[r2SCAN+rVV10] H-covered Ge(110), reaction SiH3CH3(g) + H* → SiH2CH3* + H2(g) (exchange with a surface group; the two bonds swap partners) at a surface Ge atom, lateral cell area of 1.36 nm²: TS distance between the Si and Ge atoms that become bonded = 2.91 angstrom, d(H–H) at the TS (bond formed) = 0.91 angstrom, TS bond length of the Si–H bond that is cleaved = 1.75 angstrom, TS bond length of the Ge–H bond that is cleaved = 2.17 angstrom, ν_i(TS), lower bound = 934 1/cm